First-principles data

According to DFT-r2SCAN, a Ti vacancy in a stack of amorphous HfO2 between Ti3AlC(001) electrodes (in the electrode's outer plane at interface 1, at a site bonded to 4 Al + 1 C + 1 O, 7.2×10¹³ per cm²) (remark: one site in one model) has a shortest distance across the vacancy, C-Al of 3.49 Å.